Simulation summary

According to GGA-PBEsol, Bi<sub>2</sub>Mg<sub>3</sub>(0001) (R-3c) (8.6 Å thick film) has an IP of 4.40 eV.
According to GGA-PBEsol, Ge substituting for Se in PbSe2 (I4/mcm) (1 in 16) has a substitutional energy of 1.27 eV.